DFT results

compound  symmetry  theory  formation energy [eV atom⁻¹]
trigonal molybdenum vanadium carbide MoVC  No. 156  optB86b-vdW  -0.36